| crystal | system | theory | remark | result |
|---|---|---|---|---|
| underdense amorphous InGaZnO4 of density 5.53 g/cm³ | O atom (bonded to 1 In and 2 Ga; 3.84 Å from the defect) at interstitial H (charge +1; as a hydroxyl; nearest metals Zn at 2.5 Å, Ga at 2.7 Å, In at 2.8 Å, Zn at 2.9 Å and Zn at 3.0 Å) | HSE06 on r²SCAN geometries | such values missed their lab check; a learned potential made the glass | C_Q(¹⁷O) 5.62 MHz |
| CpH adsorbed on bare Cu(111) | molecularly adsorbed at 1.14 per nm² | r²SCAN+rVV10 | - | d_min(C_ads-Cu_surf) 2.19 Å; largest change in C-C bond length on adsorption 0.053 Å |
| p(2×1)-O/Mo(110) (0.5 ML, threefold hollow) | N atom (bonded to 2 C and Hf; one of 2 alike) of intact adsorbed Hf(NMe2)4, θ = 0.89 nm⁻² | PBEsol ΔSCF on r²SCAN+rVV10 geometries | its lab check passed, but had no case like this; partly dissociated, with a bond stretched by over 18%; at best metastable, as a reacted form is lower; the hole is probably overscreened in this small cell | N 1s XPS peak position on a Fermi-referenced binding-energy scale calibrated with one measured line 398.13 eV |
| reaction RuCp2* → Ru(cyclo[CCHCHCHCH])(Cp)* + H* on Ru(0001) precovered with 1.3 (Cp) per nm² | slab area 1.59 × 10⁻¹⁴ cm² per cell | rev-vdW-DF2 | this method missed its lab check on clean surfaces' barriers; any barrier to entering the layer is left out | saddle-point energy with respect to the gaseous reactant -0.61 eV |